Calculated properties

TaN (tantalum nitride) (space group #189), Cu$_\text{Ta}$ defect, most stable of the symmetry-inequivalent sites | r²SCAN (remark: not checked against measurements; may not be converged with the cell's size) | solution energy of Cu relative to bulk Cu and bulk Ta: 3.56 eV